Task: estimate the r2SCAN meta-GGA result for luzonite-type Al<sub>0.25</sub>Ga<sub>0.75</sub>As (remark: doubtful: it includes the strain energy of another functional's geometry).
Answer: excess enthalpy over a mechanical mixture of F-43m AlAs and F-43m GaAs 2.677 meV/atom